gaseous GeMe2(NH2)2, name: diaminodimethylgermane by binary-encounter-Bethe (BEB) theory on G0W0 levels//ωB97X-D3(BJ) (remark: not checked against measurements) => 10 eV total electron ionisation (EI) cross-section 0.118 Å², 12 eV total electron ionisation (EI) cross-section 0.729 Å², 15 eV total electron ionisation (EI) cross-section 2.33 Å², 20 eV total electron ionisation (EI) cross-section 5.94 Å², 30 eV total electron ionisation (EI) cross-section 11.0 Å², 50 eV total electron ionisation (EI) cross-section 15.0 Å²
gaseous WSF3, name: trifluorosulfidotungsten by binary-encounter-Bethe (BEB) theory on G0W0 levels//ωB97X-D3(BJ) (remark: not checked against measurements) => 10 eV total electron ionisation (EI) cross-section 0.0787 Å², 12 eV total electron ionisation (EI) cross-section 0.360 Å², 15 eV total electron ionisation (EI) cross-section 1.35 Å², 20 eV total electron ionisation (EI) cross-section 3.48 Å², 30 eV total electron ionisation (EI) cross-section 7.02 Å², 50 eV total electron ionisation (EI) cross-section 10.1 Å²
gaseous Hf(SiCl3)(NMe2)3, name: tris(dimethylamido)(trichlorosilyl)hafnium by binary-encounter-Bethe (BEB) theory on G0W0 levels//ωB97X-D3(BJ) (remark: not checked against measurements) => 10 eV total electron ionisation (EI) cross-section 0.778 Å², 12 eV total electron ionisation (EI) cross-section 2.61 Å², 15 eV total electron ionisation (EI) cross-section 7.65 Å², 20 eV total electron ionisation (EI) cross-section 17.8 Å², 30 eV total electron ionisation (EI) cross-section 31.8 Å², 50 eV total electron ionisation (EI) cross-section 42.5 Å²
gaseous La(NH2)(OEt)2, name: amidodiethoxolanthanum by binary-encounter-Bethe (BEB) theory on Hartree-Fock orbitals with an ωB97M-V threshold (remark: not checked against measurements) => 10 eV total electron ionisation (EI) cross-section 0.300 Å², 12 eV total electron ionisation (EI) cross-section 1.07 Å², 15 eV total electron ionisation (EI) cross-section 3.05 Å², 20 eV total electron ionisation (EI) cross-section 7.57 Å², 30 eV total electron ionisation (EI) cross-section 14.2 Å², 50 eV total electron ionisation (EI) cross-section 20.3 Å²
gaseous AlCl(NH2)2, name: diamidochloroaluminium by binary-encounter-Bethe (BEB) theory on G0W0 levels//ωB97X-D3(BJ) (remark: not checked against measurements) => 10 eV total electron ionisation (EI) cross-section 0.00565 Å², 12 eV total electron ionisation (EI) cross-section 0.417 Å², 15 eV total electron ionisation (EI) cross-section 1.88 Å², 20 eV total electron ionisation (EI) cross-section 4.60 Å², 30 eV total electron ionisation (EI) cross-section 8.31 Å², 50 eV total electron ionisation (EI) cross-section 11.2 Å²
gaseous MoOCl(OH), name: chloro(hydroxo)oxomolybdenum by binary-encounter-Bethe (BEB) theory on G0W0 levels//ωB97X-D3(BJ) (remark: not checked against measurements) => 10 eV total electron ionisation (EI) cross-section 0.0852 Å², 12 eV total electron ionisation (EI) cross-section 0.371 Å², 15 eV total electron ionisation (EI) cross-section 1.73 Å², 20 eV total electron ionisation (EI) cross-section 4.39 Å², 30 eV total electron ionisation (EI) cross-section 7.94 Å², 50 eV total electron ionisation (EI) cross-section 10.9 Å²
gaseous WMe6, name: hexamethyltungsten by binary-encounter-Bethe (BEB) theory on G0W0 levels//ωB97X-D3(BJ) (remark: not checked against measurements) => 10 eV total electron ionisation (EI) cross-section 0.304 Å², 12 eV total electron ionisation (EI) cross-section 1.50 Å², 15 eV total electron ionisation (EI) cross-section 4.77 Å², 20 eV total electron ionisation (EI) cross-section 11.3 Å², 30 eV total electron ionisation (EI) cross-section 20.0 Å², 50 eV total electron ionisation (EI) cross-section 26.2 Å²
gaseous CHI2, name: diiodomethyl radical by binary-encounter-Bethe (BEB) theory on G0W0 levels//ωB97X-D3(BJ) (remark: not checked against measurements) => 10 eV total electron ionisation (EI) cross-section 0.304 Å², 12 eV total electron ionisation (EI) cross-section 1.70 Å², 15 eV total electron ionisation (EI) cross-section 4.12 Å², 20 eV total electron ionisation (EI) cross-section 7.45 Å², 30 eV total electron ionisation (EI) cross-section 11.3 Å², 50 eV total electron ionisation (EI) cross-section 13.5 Å²
gaseous Sn(CH2Ph)Cl3, name: (benzyl)trichlorotin by binary-encounter-Bethe (BEB) theory on G0W0 levels//ωB97X-D3(BJ) (remark: not checked against measurements) => 10 eV total electron ionisation (EI) cross-section 0.230 Å², 12 eV total electron ionisation (EI) cross-section 1.02 Å², 15 eV total electron ionisation (EI) cross-section 4.65 Å², 20 eV total electron ionisation (EI) cross-section 11.7 Å², 30 eV total electron ionisation (EI) cross-section 21.4 Å², 50 eV total electron ionisation (EI) cross-section 28.9 Å²
gaseous MgCl(SH), name: chloro(sulfanyl)magnesium by binary-encounter-Bethe (BEB) theory on G0W0 levels//ωB97X-D3(BJ) (remark: not checked against measurements) => 10 eV total electron ionisation (EI) cross-section 0.0105 Å², 12 eV total electron ionisation (EI) cross-section 0.597 Å², 15 eV total electron ionisation (EI) cross-section 2.47 Å², 20 eV total electron ionisation (EI) cross-section 5.26 Å², 30 eV total electron ionisation (EI) cross-section 8.52 Å², 50 eV total electron ionisation (EI) cross-section 10.5 Å²
gaseous AlMe2(NHtBu), name: (tert-butylamido)dimethylaluminium by binary-encounter-Bethe (BEB) theory on G0W0 levels//ωB97X-D3(BJ) (remark: not checked against measurements) => 10 eV total electron ionisation (EI) cross-section 0.180 Å², 12 eV total electron ionisation (EI) cross-section 0.895 Å², 15 eV total electron ionisation (EI) cross-section 3.40 Å², 20 eV total electron ionisation (EI) cross-section 9.11 Å², 30 eV total electron ionisation (EI) cross-section 17.0 Å², 50 eV total electron ionisation (EI) cross-section 23.1 Å²
gaseous Ti(C5Me5)H3, name: trihydrido(pentamethylcyclopentadienyl)titanium by binary-encounter-Bethe (BEB) theory on Hartree-Fock orbitals with an ωB97M-V threshold (remark: not checked against measurements) => 10 eV total electron ionisation (EI) cross-section 0.574 Å², 12 eV total electron ionisation (EI) cross-section 1.65 Å², 15 eV total electron ionisation (EI) cross-section 4.01 Å², 20 eV total electron ionisation (EI) cross-section 10.0 Å², 30 eV total electron ionisation (EI) cross-section 18.9 Å², 50 eV total electron ionisation (EI) cross-section 26.3 Å²
gaseous AlMe2(iPr), name: isopropyldimethylaluminium by binary-encounter-Bethe (BEB) theory on G0W0 levels//ωB97X-D3(BJ) (remark: not checked against measurements) => 10 eV total electron ionisation (EI) cross-section 0.137 Å², 12 eV total electron ionisation (EI) cross-section 0.760 Å², 15 eV total electron ionisation (EI) cross-section 2.88 Å², 20 eV total electron ionisation (EI) cross-section 7.56 Å², 30 eV total electron ionisation (EI) cross-section 13.9 Å², 50 eV total electron ionisation (EI) cross-section 18.5 Å²
gaseous La(OEt)3, name: triethoxolanthanum by binary-encounter-Bethe (BEB) theory on Hartree-Fock orbitals with an ωB97M-V threshold (remark: not checked against measurements) => 10 eV total electron ionisation (EI) cross-section 0.236 Å², 12 eV total electron ionisation (EI) cross-section 1.11 Å², 15 eV total electron ionisation (EI) cross-section 3.31 Å², 20 eV total electron ionisation (EI) cross-section 8.73 Å², 30 eV total electron ionisation (EI) cross-section 16.9 Å², 50 eV total electron ionisation (EI) cross-section 24.4 Å²
gaseous LaCp2H, name: bis(cyclopentadienyl)hydridolanthanum by binary-encounter-Bethe (BEB) theory on Hartree-Fock orbitals with an ωB97M-V threshold (remark: not checked against measurements) => 10 eV total electron ionisation (EI) cross-section 1.50 Å², 12 eV total electron ionisation (EI) cross-section 3.64 Å², 15 eV total electron ionisation (EI) cross-section 6.59 Å², 20 eV total electron ionisation (EI) cross-section 12.2 Å², 30 eV total electron ionisation (EI) cross-section 20.1 Å², 50 eV total electron ionisation (EI) cross-section 26.6 Å²
gaseous GeCl2(NH3), name: amminedichlorogermanium by binary-encounter-Bethe (BEB) theory on G0W0 levels//ωB97X-D3(BJ) (remark: not checked against measurements) => 10 eV total electron ionisation (EI) cross-section 0.129 Å², 12 eV total electron ionisation (EI) cross-section 0.930 Å², 15 eV total electron ionisation (EI) cross-section 3.21 Å², 20 eV total electron ionisation (EI) cross-section 6.57 Å², 30 eV total electron ionisation (EI) cross-section 11.0 Å², 50 eV total electron ionisation (EI) cross-section 14.1 Å²
gaseous Bi(SiH3), name: (silyl)bismuth by binary-encounter-Bethe (BEB) theory on G0W0 levels//ωB97X-D3(BJ) (remark: not checked against measurements) => 10 eV total electron ionisation (EI) cross-section 0.738 Å², 12 eV total electron ionisation (EI) cross-section 1.91 Å², 15 eV total electron ionisation (EI) cross-section 3.85 Å², 20 eV total electron ionisation (EI) cross-section 6.46 Å², 30 eV total electron ionisation (EI) cross-section 9.37 Å², 50 eV total electron ionisation (EI) cross-section 10.6 Å²
gaseous TeOF, name: fluorooxotellurium by binary-encounter-Bethe (BEB) theory on G0W0 levels//ωB97X-D3(BJ) (remark: not checked against measurements) => 10 eV total electron ionisation (EI) cross-section 0.0470 Å², 12 eV total electron ionisation (EI) cross-section 0.238 Å², 15 eV total electron ionisation (EI) cross-section 0.916 Å², 20 eV total electron ionisation (EI) cross-section 2.35 Å², 30 eV total electron ionisation (EI) cross-section 4.51 Å², 50 eV total electron ionisation (EI) cross-section 6.45 Å²
gaseous CHBrI, name: bromoiodomethyl radical by binary-encounter-Bethe (BEB) theory on G0W0 levels//ωB97X-D3(BJ) (remark: not checked against measurements) => 10 eV total electron ionisation (EI) cross-section 0.199 Å², 12 eV total electron ionisation (EI) cross-section 1.16 Å², 15 eV total electron ionisation (EI) cross-section 3.18 Å², 20 eV total electron ionisation (EI) cross-section 6.18 Å², 30 eV total electron ionisation (EI) cross-section 9.80 Å², 50 eV total electron ionisation (EI) cross-section 12.1 Å²
gaseous BH(tBu)2, name: bis(tert-butyl)borane by binary-encounter-Bethe (BEB) theory on G0W0 levels//ωB97X-D3(BJ) (remark: not checked against measurements) => 10 eV total electron ionisation (EI) cross-section 0.00971 Å², 12 eV total electron ionisation (EI) cross-section 0.502 Å², 15 eV total electron ionisation (EI) cross-section 3.03 Å², 20 eV total electron ionisation (EI) cross-section 9.19 Å², 30 eV total electron ionisation (EI) cross-section 18.1 Å², 50 eV total electron ionisation (EI) cross-section 25.0 Å²
gaseous SbH(iPr)2, name: hydridodiisopropylantimony by binary-encounter-Bethe (BEB) theory on G0W0 levels//ωB97X-D3(BJ) (remark: not checked against measurements) => 10 eV total electron ionisation (EI) cross-section 0.501 Å², 12 eV total electron ionisation (EI) cross-section 1.54 Å², 15 eV total electron ionisation (EI) cross-section 4.24 Å², 20 eV total electron ionisation (EI) cross-section 9.80 Å², 30 eV total electron ionisation (EI) cross-section 17.4 Å², 50 eV total electron ionisation (EI) cross-section 22.9 Å²
gaseous MoMeF, name: fluoro(methyl)molybdenum by binary-encounter-Bethe (BEB) theory on G0W0 levels//ωB97X-D3(BJ) (remark: not checked against measurements) => 10 eV total electron ionisation (EI) cross-section 0.390 Å², 12 eV total electron ionisation (EI) cross-section 1.13 Å², 15 eV total electron ionisation (EI) cross-section 2.36 Å², 20 eV total electron ionisation (EI) cross-section 4.67 Å², 30 eV total electron ionisation (EI) cross-section 7.62 Å², 50 eV total electron ionisation (EI) cross-section 9.92 Å²
gaseous AlMe2(NMe2), name: (dimethylamido)dimethylaluminium by binary-encounter-Bethe (BEB) theory on G0W0 levels//ωB97X-D3(BJ) (remark: not checked against measurements) => 10 eV total electron ionisation (EI) cross-section 0.267 Å², 12 eV total electron ionisation (EI) cross-section 0.964 Å², 15 eV total electron ionisation (EI) cross-section 2.84 Å², 20 eV total electron ionisation (EI) cross-section 7.20 Å², 30 eV total electron ionisation (EI) cross-section 13.2 Å², 50 eV total electron ionisation (EI) cross-section 17.8 Å²
gaseous IrBr3, name: iridium tribromide by binary-encounter-Bethe (BEB) theory on G0W0 levels//ωB97X-D3(BJ) (remark: not checked against measurements) => 10 eV total electron ionisation (EI) cross-section 0.162 Å², 12 eV total electron ionisation (EI) cross-section 1.24 Å², 15 eV total electron ionisation (EI) cross-section 4.43 Å², 20 eV total electron ionisation (EI) cross-section 9.24 Å², 30 eV total electron ionisation (EI) cross-section 14.9 Å², 50 eV total electron ionisation (EI) cross-section 18.7 Å²
gaseous WH2F2, name: difluorodihydridotungsten by binary-encounter-Bethe (BEB) theory on G0W0 levels//ωB97X-D3(BJ) (remark: not checked against measurements; a ground state's spin is unsure) => 10 eV total electron ionisation (EI) cross-section 0.120 Å², 12 eV total electron ionisation (EI) cross-section 0.365 Å², 15 eV total electron ionisation (EI) cross-section 1.09 Å², 20 eV total electron ionisation (EI) cross-section 2.84 Å², 30 eV total electron ionisation (EI) cross-section 5.40 Å², 50 eV total electron ionisation (EI) cross-section 7.52 Å²
gaseous GaCl(NMe3), name: chloro(trimethylamine)gallium by binary-encounter-Bethe (BEB) theory on G0W0 levels//ωB97X-D3(BJ) (remark: not checked against measurements) => 10 eV total electron ionisation (EI) cross-section 0.363 Å², 12 eV total electron ionisation (EI) cross-section 1.41 Å², 15 eV total electron ionisation (EI) cross-section 3.47 Å², 20 eV total electron ionisation (EI) cross-section 7.60 Å², 30 eV total electron ionisation (EI) cross-section 13.3 Å², 50 eV total electron ionisation (EI) cross-section 17.9 Å²
gaseous LaCp2Br, name: bromobis(cyclopentadienyl)lanthanum by binary-encounter-Bethe (BEB) theory on G0W0 levels//ωB97X-D3(BJ) (remark: not checked against measurements) => 10 eV total electron ionisation (EI) cross-section 1.00 Å², 12 eV total electron ionisation (EI) cross-section 3.63 Å², 15 eV total electron ionisation (EI) cross-section 8.10 Å², 20 eV total electron ionisation (EI) cross-section 15.4 Å², 30 eV total electron ionisation (EI) cross-section 25.5 Å², 50 eV total electron ionisation (EI) cross-section 33.2 Å²
gaseous Pt(OH), name: hydroxoplatinum by binary-encounter-Bethe (BEB) theory on G0W0 levels//ωB97X-D3(BJ) (remark: not checked against measurements) => 10 eV total electron ionisation (EI) cross-section 0.200 Å², 12 eV total electron ionisation (EI) cross-section 1.10 Å², 15 eV total electron ionisation (EI) cross-section 2.56 Å², 20 eV total electron ionisation (EI) cross-section 4.70 Å², 30 eV total electron ionisation (EI) cross-section 7.33 Å², 50 eV total electron ionisation (EI) cross-section 9.37 Å²
gaseous Se(NHMe)(NEtMe), name: (ethylmethylamido)(methylamido)selenium by binary-encounter-Bethe (BEB) theory on G0W0 levels//ωB97X-D3(BJ) (remark: not checked against measurements) => 10 eV total electron ionisation (EI) cross-section 0.605 Å², 12 eV total electron ionisation (EI) cross-section 1.65 Å², 15 eV total electron ionisation (EI) cross-section 3.85 Å², 20 eV total electron ionisation (EI) cross-section 8.60 Å², 30 eV total electron ionisation (EI) cross-section 15.4 Å², 50 eV total electron ionisation (EI) cross-section 20.7 Å²
gaseous GaCl2(hmds), name: (bis(trimethylsilyl)amido)dichlorogallium by binary-encounter-Bethe (BEB) theory on Hartree-Fock orbitals with an ωB97M-V threshold (remark: not checked against measurements) => 10 eV total electron ionisation (EI) cross-section 0.145 Å², 12 eV total electron ionisation (EI) cross-section 0.497 Å², 15 eV total electron ionisation (EI) cross-section 3.02 Å², 20 eV total electron ionisation (EI) cross-section 10.7 Å², 30 eV total electron ionisation (EI) cross-section 21.7 Å², 50 eV total electron ionisation (EI) cross-section 30.8 Å²
gaseous Cu(OMe)2, name: dimethoxocopper by binary-encounter-Bethe (BEB) theory on G0W0 levels//ωB97X-D3(BJ) (remark: not checked against measurements) => 10 eV total electron ionisation (EI) cross-section 0.0379 Å², 12 eV total electron ionisation (EI) cross-section 0.516 Å², 15 eV total electron ionisation (EI) cross-section 1.58 Å², 20 eV total electron ionisation (EI) cross-section 4.10 Å², 30 eV total electron ionisation (EI) cross-section 7.90 Å², 50 eV total electron ionisation (EI) cross-section 11.6 Å²
gaseous SbCl2(NEt2), name: dichloro(diethylamido)antimony by binary-encounter-Bethe (BEB) theory on Hartree-Fock orbitals with an ωB97M-V threshold (remark: not checked against measurements) => 10 eV total electron ionisation (EI) cross-section 0.241 Å², 12 eV total electron ionisation (EI) cross-section 0.810 Å², 15 eV total electron ionisation (EI) cross-section 2.99 Å², 20 eV total electron ionisation (EI) cross-section 8.16 Å², 30 eV total electron ionisation (EI) cross-section 15.6 Å², 50 eV total electron ionisation (EI) cross-section 21.6 Å²